First-principles data

Formula  Symmetry  Case  Method  Remark  Result  experiment
rhombohedral Mn-Sn compound Mn3Sn2(10-11) slab  R-3m  film thickness 4.5 Å  PBEsol  not the ground state; doubtful: the cells may be in different spin or electronic states, so their differences needn't come from the stated change  spin polarization P close to the Fermi level -22.92 %; max. atomic spin moment m_s 2.666 Bohr magnetons  -
Ba2AuO2Br  R-3m  (11-20) surface, 6.4 Å film  r2SCAN  -  surface energy σ 0.53 J/m2  -
orthorhombic strontium platinum aluminum silicide (SrPtAl2Si)  Fmm2  -  r2SCAN  -  density of states within about 0.4 eV of the Fermi energy 0.320 states/eV per atom  -
orthorhombic calcium chromium nitride (Ca3CrN3)  Cmcm  (001) slab, film thickness 12.5 Å  PBEsol  doubtful  net magnetization 0.12 μB/atom  -
monoclinic W3MoS4Te4  Cm  -  HISS  -  electron band mass 0.81 m₀  -
orthorhombic hafnium niobium carbide (HfNb3C4)  Cmmm  Ta on the Nb site (Ta_Nb) (site 1 of 2), 1 in every 12 substituted  r2SCAN  -  density of states within about 0.4 eV of the Fermi energy 0.317 states/eV per atom  -
monoclinic yttrium aluminum oxide (YAl3O6)  C2/c  -  HSE06  -  E_form -3.29 eV atom⁻¹  -
tetragonal Au-Cu compound AuCu4(110) slab  I4/m  film thickness 12.4 Å  r2SCAN  -  average nearest-neighbor distance 2.511 angstrom; slab thickness between the outermost nuclei 11.26 angstrom; separation of the closest pair of atoms 2.454 angstrom  -
hexagonal AsSeCl  P63mc  two-dimensional structure, layer count 1  LDA  -  theoretical band-gap energy 1.44 eV  -
orthorhombic UO2Br  Cmcm  -  TASK  -  max. atomic spin moment m_s 1.177 Bohr magnetons  -
trigonal RaCoO6At(11-20) slab  P312  film thickness 10.4 Å  LDA  doubtful: it includes the strain energy of another functional's geometry  surface energy σ 0.82 J/m2  -
chalcopyrite ZnGeAs2  I-42d  In substituting for Ge, 1 in 10  r2SCAN+D3(BJ)  doubtful  ΔE_sub 0.05 eV  -
σ-Ni2P2O7(010) slab  P21/c  film thickness 14.7 Å  r2SCAN+rVV10  not the ground state  max. atomic spin moment m_s 1.732 Bohr magnetons  -
triclinic Ba2Se3S  P1  -  PET-OMat-S+D3(BJ) (machine-learned potential)  -  bulk modulus B_0 32 GPa  -
chalcopyrite CdSnP2  I-42d  Ga on the Cd site (Ga_Cd), 1 in every 8 substituted  r2SCAN  -  theoretical max. energy gap near E_F 0.610 eV; theoretical energy separation between the highest filled and lowest empty states 0.000 eV  undoped CdSnP2 (I-42d): band gap 1.16 eV (300 K, reflectance spectra)
rhombohedral CrZrCN  R3m  -  PET-OMat-S (machine-learned potential)  not the ground state  lowest optical phonon frequency at Γ (imaginary shown as negative) 150.2 cm⁻¹  -
Pb3CdTe4  Cmmm  -  PBEsol  -  theoretical energy separation between the highest filled and lowest empty states 0.000 eV  -
rhombohedral scandium indium nitride (Sc4In3N7)  R3  -  HSE06  -  theoretical max. energy gap near E_F 3.015 eV; theoretical energy separation between the highest filled and lowest empty states 3.015 eV  -
kesterite Cu2ZnGeS4  I-4  -  LDA  -  theoretical max. energy gap near E_F 0.826 eV; theoretical energy separation between the highest filled and lowest empty states 0.826 eV  band gap 1.85 eV (kesterite, direct)
LaNiO3  R-3c  Hf substituting for Ni, 12.5% Hf  PBEsol  -  density of states within about 0.4 eV of the Fermi energy 0.306 states/eV per atom  -
tetragonal titanium niobium germanide (TiNb4Ge3)  I4/mcm  -  PET-OMAD-S (machine-learned potential)  -  bulk modulus B_0 165 GPa  -
LiBaP  P63/mmc  (11-20) surface, 11.2 Å film  MS2  doubtful: it includes the strain energy of another functional's geometry  surface energy σ 0.81 J/m2  -
monoclinic InSb3S2Te4  Pm  -  HSE06+D3  -  theoretical band-gap energy 0.69 eV  -
Pt4SnGe3Se4  P1  -  HSE06  -  enthalpy of mixing ΔH_mix from the Pca21 end members PtSnSe and PtGeSe 17.76 meV atom⁻¹  -